crystal  symmetry  case  functional  remark  result
Zr$_4$Se$_3$S  I4mm, No. 107  -  DFT-HSE06  -  density of states within about 0.4 eV of the Fermi energy 0.401 states/eV per atom
Hf$_2$TiCr$_2$N$_5$  Imm2, No. 44  -  DFT-r2SCAN  -  density of states within about 0.4 eV of the Fermi energy 0.355 states/eV per atom; degree of spin polarisation around E$_F$ 0.37 %; maximum local spin moment 2.803 Bohr magnetons
Al$_4$Rh$_2$Ir  Cmmm, No. 65  -  MACE-MPA-0 (machine-learned potential)  -  E$_f$ -0.92 eV atom⁻¹
A15 Nb3Ge  Pm-3n  Li substituting for Ge, 12.5% Li  DFT-HSE06  doubtful: the average over energy may be far from the value at the Fermi level itself, and can even change the other way  density of states within about 0.4 eV of the Fermi energy 0.829 states/eV per atom